DFT results

HgMg2Te3 (Cc) by HSE06+D3 => magnetic moment per atom 0.00 Bohr magnetons per atom
Er5Tl3 (I4/mcm) by r2SCAN+rVV10 (remark: 4f moments left out) => magnetic moment per atom 0.00 Bohr magnetons per atom
BiTl (P21/m) by r2SCAN+rVV10 => magnetic moment per atom 0.00 Bohr magnetons per atom
Rh2O3(II)-type gallia by HSE => magnetic moment per atom 0.00 Bohr magnetons per atom
Cd2Mn3O8 (C2/m) by r²SCAN => magnetic moment per atom 0.00 Bohr magnetons per atom
ZnTi3 (P63/mmc) by r²SCAN (remark: the magnetic order is undecided) => magnetic moment per atom 0.25 Bohr magnetons per atom
CdHg2Te3 (Imm2) by r2SCAN+rVV10 => magnetic moment per atom 0.00 Bohr magnetons per atom
Cu2ZnSnSe4 (I-42m) by r2SCAN+rVV10 => magnetic moment per atom 0.00 Bohr magnetons per atom
Ga3RuY3 (C2/m) by r²SCAN => magnetic moment per atom 0.00 Bohr magnetons per atom
Sr2SiSe4 (P21/c) by r2SCAN+rVV10 => magnetic moment per atom 0.00 Bohr magnetons per atom
TiTeSe (P3m1) by optB86b-vdW => magnetic moment per atom 0.00 Bohr magnetons per atom
InCu23Lu24O72 (P-1) by r2SCAN+U => magnetic moment per atom 0.00 Bohr magnetons per atom
Be2CuRu (P4/mmm) by r²SCAN => magnetic moment per atom 0.00 Bohr magnetons per atom
Zr8ZnPb7O24 (P1) by GGA-PBEsol => magnetic moment per atom 0.00 Bohr magnetons per atom
C15 Fe2Zr by r²SCAN => magnetic moment per atom 1.19 Bohr magnetons per atom; vs experiment: saturation moment per atom 1.04 μB (cubic Laves, polycrystal, 4.2 K, saturation magnetization)
BeIn2GeN4 (Pmn21) by r2SCAN+rVV10 => magnetic moment per atom 0.00 Bohr magnetons per atom